Within LDA, griceite (lithium fluoride) (-0.8% biaxial strain in the (110) plane) is found to have an energy difference ΔE with respect to the unstrained lattice of 0.873 meV atom⁻¹ and an average in-plane stress (σxx + σyy)/2 (tensile > 0) of -1.540 GPa.
Within PET-OMAD-S (machine-learned potential), alpha-quartz SiO2 in P3221 (-1% biaxial strain in the (0001) plane) is found to have an energy difference ΔE with respect to the unstrained lattice of 0.667 meV atom⁻¹ and an average in-plane stress (σxx + σyy)/2 (tensile > 0) of -0.825 GPa.
Within PBEsol, InGa2P2Sb in Imm2 (-2.25% uniaxial strain along [010]) is found to have an energy difference ΔE with respect to the unstrained lattice of 3.944 meV atom⁻¹ and a tension-positive uniaxial stress of -2.329 GPa.
MgO2 in Pa-3 (+1.5% uniaxial strain along [001]) was studied in r2SCAN, where its energy difference ΔE with respect to the unstrained lattice equals 1.479 meV atom⁻¹ and its tension-positive uniaxial stress equals 3.316 GPa.
In2TeS in Pmn2_1 (+2% uniaxial strain along [001], other dimensions held) was studied in r2SCAN, where its energy difference ΔE with respect to the unstrained lattice equals 3.480 meV atom⁻¹ and its tension-positive uniaxial stress equals 1.793 GPa.
Within PET-OMAD-S (machine-learned potential), Hf2SnSb3 in P-4m2 (+2.25% biaxial strain in the (100) plane) is found to have an energy difference ΔE with respect to the unstrained lattice of 9.888 meV atom⁻¹ and an average in-plane stress (σxx + σyy)/2 (tensile > 0) of 2.939 GPa.
CdHg2ZnTeS3 in Amm2 (+6.75% shear strain between [010] and [001]) was studied in PET-MAD-S 1.6 (machine-learned potential), where its energy difference ΔE with respect to the unstrained lattice equals 10.13 meV atom⁻¹ and its shear stress equals 1.829 GPa.
Ba2MgF6 in I4/mmm (-0.75% biaxial strain in the (001) plane) was studied in PET-MAD-S 1.6+D3(BJ) (machine-learned potential), where its energy difference ΔE with respect to the unstrained lattice equals 0.707 meV atom⁻¹ and its average in-plane stress (σxx + σyy)/2 (tensile > 0) equals -1.064 GPa.
chalcopyrite copper aluminum diselenide (+0.75% uniaxial strain along [110]) was studied in PBEsol, where its energy difference ΔE with respect to the unstrained lattice equals 0.298 meV atom⁻¹ and its tension-positive uniaxial stress equals 0.599 GPa.
Rb3TlCl4 in I4/mmm (-3% biaxial strain in the (100) plane) was studied in PBEsol, where its energy difference ΔE with respect to the unstrained lattice equals 10.25 meV atom⁻¹ and its average in-plane stress (σxx + σyy)/2 (tensile > 0) equals -1.765 GPa.
Ga3AlPAs3 in Pmm2 (+0.75% uniaxial strain along [010]) was studied in GFN1-xTB (tight binding), where its energy difference ΔE with respect to the unstrained lattice equals 0.235 meV atom⁻¹ and its tension-positive uniaxial stress equals 0.410 GPa.
Within PBEsol, CaBi2SnO6 in R3 (+0.5% uniaxial strain along [11-20]) is found to have an energy difference ΔE with respect to the unstrained lattice of 0.090 meV atom⁻¹ and a tension-positive uniaxial stress of 0.394 GPa.
MgCdTeS in Pm (+1.8% shear strain between [001] and [010]) was studied in PBEsol, where its energy difference ΔE with respect to the unstrained lattice equals 0.330 meV atom⁻¹ and its shear stress equals 0.208 GPa.
AlB4N5 in I-4m2 (-2.25% biaxial strain in the (001) plane, other dimensions held) was studied in PBEsol, where its energy difference ΔE with respect to the unstrained lattice equals 17.88 meV atom⁻¹ and its average in-plane stress (σxx + σyy)/2 (tensile > 0) equals -19.97 GPa.
Within PBEsol, MgZnSSe in Pmm2 (-1% biaxial strain in the (001) plane) is found to have an energy difference ΔE with respect to the unstrained lattice of 1.103 meV atom⁻¹ and an average in-plane stress (σxx + σyy)/2 (tensile > 0) of -0.666 GPa.
Within LDA, LiSrP in P-6m2 (-1.2% biaxial strain in the (11-20) plane) is found to have an energy difference ΔE with respect to the unstrained lattice of 2.418 meV atom⁻¹ and an average in-plane stress (σxx + σyy)/2 (tensile > 0) of -1.464 GPa.
tungsten trioxide in P2_1/c (+3.6% shear strain between [001] and [010]) was studied in PET-OMat-S (machine-learned potential) (remark: doubtful), where its energy difference ΔE with respect to the unstrained lattice equals 4.287 meV atom⁻¹ and its shear stress equals 2.436 GPa.
Within BEEF-vdW, CaPd2AsP3 in Imm2 (+2.4% biaxial strain in the (001) plane) is found to have an energy difference ΔE with respect to the unstrained lattice of 11.33 meV atom⁻¹ and an average in-plane stress (σxx + σyy)/2 (tensile > 0) of 3.512 GPa.
Within PET-OMat-S (machine-learned potential), Cs2Pb2I2Cl3Br in Amm2 (+3.6% shear strain between [100] and [001]) is found to have an energy difference ΔE with respect to the unstrained lattice of 0.726 meV atom⁻¹ and a shear stress of 0.163 GPa.
Ga5AlP4Sb2 in Pmm2 (+0.75% biaxial strain in the (001) plane) was studied in r2SCAN, where its energy difference ΔE with respect to the unstrained lattice equals 0.991 meV atom⁻¹ and its average in-plane stress (σxx + σyy)/2 (tensile > 0) equals 0.916 GPa.
InAl2N3 in I-4m2 (-1.5% uniaxial strain along [110]) was studied in r2SCAN, where its energy difference ΔE with respect to the unstrained lattice equals 1.361 meV atom⁻¹ and its tension-positive uniaxial stress equals -2.300 GPa.
orthorhombic CsPbBr3 in Pnma (-0.8% uniaxial strain along [010]) was studied in PET-MAD-S 1.6 (machine-learned potential), where its energy difference ΔE with respect to the unstrained lattice equals 0.153 meV atom⁻¹ and its tension-positive uniaxial stress equals -0.156 GPa.
RbAlPH in P6_3mc (-1.5% biaxial strain in the (0001) plane) was studied in r2SCAN, where its energy difference ΔE with respect to the unstrained lattice equals 3.483 meV atom⁻¹ and its average in-plane stress (σxx + σyy)/2 (tensile > 0) equals -1.751 GPa.
Within PBEsol, Rb2NaP in P6_3/mmc (+1.5% biaxial strain in the (0001) plane) is found to have an energy difference ΔE with respect to the unstrained lattice of 1.422 meV atom⁻¹ and an average in-plane stress (σxx + σyy)/2 (tensile > 0) of 0.505 GPa.
Within PBEsol, InAl7N5AsP2 in Pm (+2% uniaxial strain along [010], other dimensions held) is found to have an energy difference ΔE with respect to the unstrained lattice of 3.348 meV atom⁻¹ and a tension-positive uniaxial stress of 3.863 GPa.
In3AlP3Sb in R3m (+2.25% shear strain between [0001] and [11-20]) was studied in PET-OMat-S (machine-learned potential), where its energy difference ΔE with respect to the unstrained lattice equals 1.081 meV atom⁻¹ and its shear stress equals 0.562 GPa.
rocksalt yttrium nitride (-1.5% uniaxial strain along [001]) was studied in TM, where its energy difference ΔE with respect to the unstrained lattice equals 3.504 meV atom⁻¹ and its tension-positive uniaxial stress equals -5.098 GPa.
Within rev-vdW-DF2, Sn2PtSe6 in P-31m (-0.75% biaxial strain in the (0001) plane) is found to have an energy difference ΔE with respect to the unstrained lattice of 1.008 meV atom⁻¹ and an average in-plane stress (σxx + σyy)/2 (tensile > 0) of -0.866 GPa.
L12 Ag3In (+3.38% shear strain between [001] and [110]) was studied in r2SCAN (remark: doubtful), where its energy difference ΔE with respect to the unstrained lattice equals 0.680 meV atom⁻¹.
phenacite-type germanium nitride (+1.2% shear strain between [1-100] and [11-20]) was studied in PBEsol, where its energy difference ΔE with respect to the unstrained lattice equals 0.391 meV atom⁻¹ and its shear stress equals 0.845 GPa.
Within r2SCAN, Pb3Sn3Se2Te4 in C2/m (+3% biaxial strain in the (010) plane) is found to have an energy difference ΔE with respect to the unstrained lattice of 11.63 meV atom⁻¹ and an average in-plane stress (σxx + σyy)/2 (tensile > 0) of 1.779 GPa.
InAl2P2Sb in P3m1 (+3.6% biaxial strain in the (0001) plane, other dimensions held) was studied in PET-OMAD-S (machine-learned potential), where its energy difference ΔE with respect to the unstrained lattice equals 26.25 meV atom⁻¹ and its average in-plane stress (σxx + σyy)/2 (tensile > 0) equals 4.463 GPa.